| crystal | symmetry | system | method | remark | result |
|---|---|---|---|---|---|
| HfCoAs | Pnma, orthorhombic | neutral vacancy on the cobalt sublattice, 24-atom simulation cell | HISS | - | density of electronic states g(E) within roughly 0.4 eV on either side of the Fermi level 0.263 states/eV per atom |
| PdNiGe | P31m, trigonal | tin on the germanium site (next to 6 Ni and 3 Pd), substituted fraction x = 1/9 | DFT (LDA) | - | density of electronic states g(E) within roughly 0.4 eV on either side of the Fermi level 0.340 states/eV per atom |
| AlGeO3(11-20) | P-31m, trigonal | t_film = 7.3 Å | DFT-PBEsol | - | surface energy σ 1.47 J m-2 |
| Ta3Mo(100) | C2/m, monoclinic | t_film = 9.2 Å | EAM (force field) | - | surface energy σ 2.08 J m-2 |
| SrAl2S4 | I422, tetragonal | - | DFT-PBEsol | doubtful | orientationally averaged effective hole mass (harmonic average) 1.334 m_0 |
| NbPd14Zn | P4/mmm, tetragonal | neutral vacancy on the palladium sublattice (site 3 of 5), 32-atom cell, μi = μi(pure element) | DFT-PBEsol | - | ΔEf 1.75 eV |
| La3Pt2Si4 | C2/m, monoclinic | - | DFT (LDA) | doubtful: it includes the strain energy of another functional's geometry | heat of formation -1.04 eV/atom |
| Mg3VRh4 | P4/mmm | (110) surface, 6.5 Å film | DFT (LDA) | - | computed band gap 0.00 eV |
| Pd4Cd5 | I4/mmm, tetragonal | - | MS-PBEl | - | density of electronic states g(E) within roughly 0.4 eV on either side of the Fermi level 0.347 states/eV per atom |
| Li8SrCaBi4 | P2/m, monoclinic | - | DD-RSH-CAM | - | absorption edge at α = 10 μm⁻¹ 2.010 eV; reflectance (589 nm) 42.48 %; index of refraction n for 589 nm light 4.645; Im(ñ) at 589 nm 0.661; index of refraction n for 193 nm light 0.814; Im(ñ) at 193 nm 1.994 |
| PbSnO3 | R-3, rhombohedral | antimony on the tin site, substituted fraction x = 1/8 | DFT (LDA) | doubtful: it includes the strain energy of another functional's geometry | substitution energy E_sub 2.30 eV |
| Rh2NiAl3(101) | P4/mmm, tetragonal | t_film = 11.2 Å | DFT-PBEsol | - | density of electronic states g(E) within roughly 0.2 eV on either side of the Fermi level 0.557 states/eV per atom |